Compound & Case & Theory & Remark & Result \\
\hline
amorphous SiO$_2$ bearing 4.1 OH groups per square nanometer & C atom (bonded to 3 H and C; one of 2 alike) of intact adsorbed AlMe2(OiPr), θ = 0.69 nm⁻² & r²SCAN+rVV10 & one small patch, and a learned potential made the glass; the surface is metastable, as it has a lower form; at best metastable, as a reacted form is lower & bond length d(C-H) 1.09 angstrom; C–C bond length 1.51 angstrom; height h above the top non-H atom of the adsorbate-free slab 1.0 angstrom \\
a-Si$_3$N$_4$ with 4.3 NH$_2$/nm² and 4.3 NH/nm² & C atom (in C2H6In; bonded to 3 H and In; one of 2 alike) of reacted InMe3 (split into C2H6In (on N) and CH3 (on Si)), θ = 0.86 nm⁻² & r²SCAN+rVV10 & one small patch, and a learned potential made the glass; the surface is metastable, as it has a lower form; other products may be lower & bond length d(C-H) 1.09 angstrom; bond length d(C-In) 2.15 angstrom; height h above the top non-H atom of the adsorbate-free slab 1.2 angstrom \\
adsorbate-free Co (0001) facet & C atom (in C6H6N; bonded to H and 2 C; one of 2 alike) of the adsorbed product of the step aniline → NHPh* + H* (aniline dissociates at a bond to H), θ = 1.19 nm⁻² & r²SCAN+rVV10 & the product may have lower forms & bond length d(C-H) 1.09 angstrom; C–C bond length 1.43 angstrom; height h above the top non-H atom of the adsorbate-free slab 2.1 angstrom \\
Ir(111), with a quarter layer of O in fcc hollows (2×2) & C atom (bonded to 2 H and 2 C; 2.5 Å above the adsorbate-free surface's top heavy atom) of intact adsorbed Ru(EtCp)2, coverage 0.98 per nm² & r²SCAN+rVV10 & partly dissociated, with a bond stretched by over 18% & bond length d(C-H) 1.09 angstrom; shortest C-C bond distance 1.49 angstrom; maximum C–C bond length 1.53 angstrom \\